Simulation summary

| crystal | symmetry | method | result |
|---|---|---|---|
| YScRh2Ga4 | Amm2 | r2SCAN | g(EF) 0.60 per eV per atom |
| Br₆K₄Ni | R-3c, rhombohedral | r²SCAN+U+rVV10 | average spin moment per Ni atom including induced moments 2 Bohr magnetons |
| K₂PaS₆U₂ | C2/m, monoclinic | r²SCAN+rVV10 | Pa magnetic moment 1.01 Bohr magnetons; U magnetic moment 2.47 Bohr magnetons |
| Ge₃Se₄Sn | Pmn2₁, orthorhombic | r²SCAN+rVV10 | mean Bader effective charge QB of Sn 0.89 e; mean Bader effective charge QB of Ge 0.67 e; mean Bader effective charge QB of Se -0.73 e |